Computed values

(001)-oriented Zr3Si surface (P4_2/n) by DFT-r2SCAN => surface formation energy 1.8 J/m2
(10-11)-oriented Ti4SiC2 surface (P6_3/mmc) by DFT-r2SCAN => surface formation energy 2.2 J/m2
(100)-oriented NiIrP surface (F-43m), no spin by DFT-r2SCAN => surface formation energy 1.7 J/m2
chalcopyrite CdSnAs2 (I-42d), (001) surface by r2SCAN+rVV10 => surface formation energy 0.8 J/m2